Simulation summary

r2SCAN+rVV10 run on NaTl2AlF6 (Fm-3m), (110) surface, 5.9 Å film finished: specific surface energy = 0.5 J/m^2
r2SCAN meta-GGA run on Y2Pt3PdGe4 (yttrium platinum palladium germanide) (P-4m2, no. 115) finished: density of states within about 0.4 eV of the Fermi energy = 0.455 states/eV per atom
HSE12s run on intermetallic Zr2PdAu3 (P4mm, no. 99), cadmium-for-palladium substitution, 1 of 4 replaced finished: density of states within about 0.4 eV of the Fermi energy = 0.367 states/eV per atom
vdW-DF2 run on ZrSe5 (Cmcm) finished: arithmetic mean of the Voigt and Reuss shear moduli = 8.71 GPa, Hill Young's modulus E_H = 23.26 GPa, Poisson's ratio ν_H in the Hill approximation = 0.335
HSE06 hybrid DFT run on NH4At (P-43m, no. 215), (110) facet, slab thickness = 9.2 Å finished: specific surface energy = 0.1 J/m^2
r2SCAN meta-GGA run on intermetallic YbCo2 (Fd-3m, no. 227), nickel-for-cobalt substitution, 1 of 16 replaced (remark: doubtful: it includes the strain energy of another functional's geometry) finished: substitution energy = -0.4 eV
r2SCAN meta-GGA run on nickel tantalate (P4_2/mnm, no. 136), (100) facet, slab thickness = 7.1 Å finished: largest atomic spin magnetic moment = 1.686 μB
HISS run on CaMnCl4 (calcium manganese chloride), 2D slab finished: calculated largest energy gap near the Fermi level = 6.196 eV, calculated gap between the highest occupied and lowest unoccupied levels = 6.196 eV, largest atomic spin magnetic moment = 4.666 μB
PBEsol+SOC run on ErPdAsP (P4/nmm, no. 129), (100) facet, slab thickness = 3.9 Å finished: E_vac − E_F = 4.3 eV
DFT (PBEsol) run on ordered KI0.25Cl0.75 (Pm-3m, no. 221) finished: average ε_∞ = 2.510, n_∞ (orientational average) = 1.584, optical birefringence (extraordinary minus ordinary) = 0.000
HSE06 hybrid DFT run on ordered CaPb2Se1.5S1.5 (Pmmm, no. 47) finished: ρ = 6.348 g/cm3, average distance from each atom to its closest neighbor = 2.965 Å, unit cell dimension a = 4.230 Å, cell length b = 6.018 Å, c = 12.76 Å, mean interatomic distance between sulfur and its 6 nearest neighbouring atoms = 3.004 Å
HSE03 run on intermetallic Pt6NbAl8 (Cm, no. 8), near configuration (remark: doubtful: it includes the strain energy of another functional's geometry) finished: pair interaction energy E_int (negative values indicate attraction) = -0.605 eV